Computed values

Sc2Pb2CP2 (P-6m2) by PBE → volume 22.6 Å³/atom
ScNiZn (Cmcm) by r2SCAN+rVV10 → volume 15.1 Å³/atom